Compound & Space group & Functional & Formation energy per atom [eV per atom] \\
\hline
monoclinic Ga8PtGe3Br32 & C2/m & rev-vdW-DF2 & -0.68 \\
NiAs-type IrSb & - & r²SCAN+rVV10 & -0.22 \\
rhombohedral NbHf4N5 & R3m & r2SCAN & -1.74 \\
orthorhombic Hg2Ba3O & Cmcm & r²SCAN+rVV10 & -1.27 \\
L21 InAg2Dy & - & PBEsol & -0.42 \\
HgAs2O6 & P-31m & r2SCAN & -1.14 \\
monoclinic Fe7Ca2O11 & C2/m & r²SCAN+U & -1.96 \\
half-Heusler BiNiSc & F-43m & r2SCAN & -0.70 \\
triclinic CdAg2GeTe3Se & P1 & r²SCAN+rVV10 & -0.21 \\
orthorhombic TiY2N3 & Immm & r2SCAN & -1.80 \\
Ti15Sn8SiO48 & C2 & r²SCANh & -2.79 \\
orthorhombic AgNa4Cl5 & Immm & r²SCAN+rVV10 & -1.85 \\
rhombohedral TaCuO3 & R-3c & HSE06 & -2.13 \\
orthorhombic AlCuSeS & I2_12_12_1 & r²SCAN+rVV10 & -0.84 \\
trigonal Ta2MgSr3O9 & P-3m1 & r2SCAN & -3.31 \\
orthorhombic NH4PbCl3 & Pnma & r²SCAN+rVV10 & -0.94 \\
monoclinic RuGdSr2O6 & P2_1/c & r2SCAN & -2.68 \\
cubic CdSr & Pm-3m & r2SCAN & -0.34 \\
MnGeBr4 & C2/m & r²SCAN+rVV10 & -0.88 \\
triclinic Zr15GeO32 & P1 & r²SCAN0 & -3.66 \\
tetragonal In2TeS2 & I4_1md & r2SCAN & -0.65 \\
monoclinic HgMg2Se3 & Cc & r2SCAN & -1.06 \\
orthorhombic MnNb36Si23 & Pmm2 & PBEsol & -0.68 \\
sulvanite-type TaCu3Se4 & - & r²SCAN+rVV10 & -0.57 \\